Calculated properties

compound	symmetry	system	theory	remark	substitutional energy [eV]
hexagonal Hf₃Ti₂Ge₃	No. 193	Bi-for-Ge substitution (Bi(Ge)), substitution level 1/12	GAM	doubtful: it includes the strain energy of another functional's geometry	2.5
orthorhombic Ni₁₃Cu₃	No. 38	Li-for-Ni substitution (Li(Ni)) (site 2 of 7), substitution level 1/26	BEEF-vdW	doubtful: it includes the strain energy of another functional's geometry	-0.1